Crystal  Symmetry  Case  Method  Remark  Result
Ti2CN  I4_1/amd  Ge_i center, an ordered alloy  optB86b-vdW on r2SCAN geometries  not checked against measurements; it pushes an atom of N off its site  E_sol(Ge) vs. bulk Ge 8.57 eV
interstitial Zr in a-SiCN:H with 39 at.% H  -  charge +1, Fermi level at mid-gap, mean over cells' lowest sites  PBEsol on r2SCAN geometries  not checked against measurements; the glass is a bond-switching model; this method may prefer other sites  E_sol vs. bulk Zr 0.94 eV; E_sol (ref. free Zr atom) -5.85 eV
NbN  P-6m2  interstitial Ni  PBEsol on r2SCAN geometries  not checked against measurements  E_sol(Ni) vs. bulk Ni 5.76 eV
tantalum disilicide (TaSi2)  P6_222  bound S–vacancy pair, with the vacancy on the Si site,, S next to 5 Ta and 7 Si, including the vacancy's formation, S taken from S2 gas, removed Si referred to the pure element  r2SCAN  not checked against measurements  E_sol (no ZPE) 0.38 eV; heat of solution with zero-point correction 0.41 eV
interstitial Sc atom in porous organosilicate glass (SiCOH) with two methyls per three Si atoms  -  charge +1, Fermi level at mid-gap, mean over cells' lowest sites  HSE06 on r2SCAN geometries  not checked against measurements; the glass is a bond-switching model  E_sol (ref. free Sc atom) -4.40 eV
dimolybdenum carbide (Mo2C)  Pbcn  Re_Mo center, rich limits set by the pure elements or spontaneous vacancies, ignoring other compounds  r2SCAN  not checked against measurements  solution energy of Re under Mo-rich conditions, relative to bulk Re 0.54 eV; solution energy of Re under C-rich conditions, relative to bulk Re 0.29 eV
RuSi  Pm-3m  Sn on Ru's site  optB86b-vdW on r2SCAN geometries  not checked against measurements; may not be converged with the cell's size  Sn impurity formation energy, referenced to bulk Sn and bulk Ru 5.77 eV
glassy Y2Si2O7  -  one H2O molecule, at one cell's lowest site, centred 2.49 Å from the nearest atom of the undisturbed glass, closest contact H to O 1.58 Å  PBE0-D3(BJ) on r2SCAN+rVV10 geometries  not checked against measurements; a learned potential made the glass; for the intact gas, which may also react with the glass  binding energy of the dissolved species in the host (free gas as zero, negative if bound) -1.62 eV
iridium oxide (IrO2)  P4_2/mnm  Rh_O center  optB86b-vdW on r2SCAN geometries  not checked against measurements  solution energy of Rh relative to bulk Rh and O2 6.40 eV
an extra Co atom in amorphous AlN  -  charge 0, mean over cells' lowest sites  HSE06 on r2SCAN geometries  not checked against measurements; a learned potential made the glass  E_sol (ref. free Co atom) -1.89 eV
single interstitial Ca atom in a-TiO2  -  charge +2, Fermi level at mid-gap, mean over cells' lowest sites  DD-PBE0 on r2SCAN geometries  not checked against measurements; a learned potential made the glass  E_sol (ref. free Ca atom) -8.39 eV
an extra Ir atom in organosilicate glass (SiCOH) with one methyl group to each Si  -  charge +1, Fermi level at mid-gap, mean over cells' lowest sites  r2SCAN  not checked against measurements; the glass is a bond-switching model  E_sol vs. bulk Ir 4.57 eV; E_sol (ref. free Ir atom) -2.53 eV